DFT results

Q: What does PBEsol give for Hf2Ta2C3N [Pmmm]?
A: The enthalpy of formation is -1.1 eV/atom.

Task: estimate the SevenNet-l3i5 (machine-learned potential) result for Ca2Co4Si2GeSb [Amm2].
Answer: enthalpy of formation -0.5 eV/atom

Q: What does r2SCAN give for CuNiO2 (copper nickel oxide) [Pmmm] (remark: doubtful)?
A: The enthalpy of formation is -0.9 eV/atom.

Q: What does AM05 give for ZrNiGeSi [Pmn21]?
A: The enthalpy of formation is -0.6 eV/atom.

Q: What does MACE-MPA-0 (machine-learned potential) give for CaCdSn intermetallic [P63mc]?
A: The enthalpy of formation is -0.5 eV/atom.

Task: estimate the LDA result for α-Bi2SeO5 [Aem2] (remark: doubtful: it includes the strain energy of another functional's geometry).
Answer: enthalpy of formation -1.4 eV/atom
When Bi2SeO5 (Aem2) is measured, the formation enthalpy is -1.2431 eV/atom (298.15 K, determinations scatter widely, none recommended, calorimetry).

Task: estimate the MS2 result for Ag2Sc2SSe3 [C2] (remark: doubtful: it includes the strain energy of another functional's geometry).
Answer: enthalpy of formation -1.0 eV/atom

Task: estimate the r2SCAN result for Sr2HgF6 (strontium mercury fluoride) [Immm].
Answer: enthalpy of formation -3.4 eV/atom

Task: estimate the PBEsol result for PbSn2SSe2 [P-3m1].
Answer: enthalpy of formation -0.5 eV/atom

Q: What does MS0 give for K2OsO2BrCl3 [Fmm2]?
A: The enthalpy of formation is -1.3 eV/atom.

Q: What does HSE06 give for SrPt2Al9 intermetallic [P6/mmm] (remark: doubtful: it includes the strain energy of another functional's geometry)?
A: The enthalpy of formation is -0.6 eV/atom.

Q: What does PBEsol give for IrCu2Ga intermetallic [P4/mmm]?
A: The enthalpy of formation is -0.2 eV/atom.

Task: estimate the r2SCAN+SOC result for Cd4HgZnS6 (cadmium mercury zinc sulfide) [P3m1].
Answer: enthalpy of formation -0.7 eV/atom

Task: estimate the LDA result for MgCd2Te3 [Cc] (remark: doubtful: it includes the strain energy of another functional's geometry).
Answer: enthalpy of formation -0.5 eV/atom

Task: estimate the PET-MAD-S 1.6 (machine-learned potential) result for Mg3BN3 [P4/mmm].
Answer: enthalpy of formation -1.0 eV/atom

Task: estimate the r2SCAN+SOC result for Pt3Ag intermetallic [Cmmm].
Answer: enthalpy of formation 0.0 eV/atom

Task: estimate the HSE06 result for Ag2HgGeSe4 [I-4].
Answer: enthalpy of formation -0.3 eV/atom

Q: What does r2SCAN-L give for TiRuGa [Imma] (remark: doubtful: it includes the strain energy of another functional's geometry)?
A: The enthalpy of formation is -0.4 eV/atom.

Task: estimate the rev-vdW-DF2 result for TaWSe2Te2 [P3m1].
Answer: enthalpy of formation -0.4 eV/atom

Task: estimate the LDA result for Rb2SiH6 [Fm-3m].
Answer: enthalpy of formation -0.3 eV/atom

Q: What does PBEsol give for CaAg2GaGe (calcium silver gallium germanide) [I4mm]?
A: The enthalpy of formation is -0.3 eV/atom.

Q: What does SCAN give for KNa2P (potassium sodium phosphide) [R3m] (remark: doubtful: it includes the strain energy of another functional's geometry)?
A: The enthalpy of formation is -0.4 eV/atom.

Q: What does LDA give for Ti5TaAl2C4 (titanium tantalum aluminum carbide) [P3m1] (remark: doubtful: it includes the strain energy of another functional's geometry)?
A: The enthalpy of formation is -0.8 eV/atom.

Task: estimate the r2SCAN result for Hf4Sn2Bi3Sb3 (hafnium tin bismuth antimonide) [Fmm2].
Answer: enthalpy of formation -0.2 eV/atom